Calculated properties

r2SCAN+rVV10 gives the W_n cluster (n = 3) on Si(100)-(2×1) precovered with one OH + H pair per dimer, all OH on a single side of the dimer row (lowest-energy configuration found, surface reaction allowed) (remark: it reacts with the surface, and a lower structure may well be missing) a shortest W-W internuclear distance in the cluster of 2.36 angstrom, a d_min(H_surf) of 1.83 angstrom, a sum of the Bader charges of the cluster atoms of 2.39 e, a total Hirshfeld spin moment of the cluster of 1.7 μ_B and an E_adh (vs. isolated cluster at its as-adsorbed geometry, positive if bound) of 9.01 eV.
r2SCAN+rVV10 predicts that a 3-atom W cluster on TiN(111), with a full layer of F in the places of the next N (lowest flat-lying form) (remark: an idealized termination) has a shortest W-W internuclear distance in the cluster of 2.24 angstrom, a d_min(F_surf) of 2.21 angstrom, a sum of the Bader charges of the cluster atoms of 0.94 e, a total Hirshfeld spin moment of the cluster of 1.0 μ_B and an E_adh (vs. isolated cluster at its as-adsorbed geometry, positive if bound) of 1.13 eV.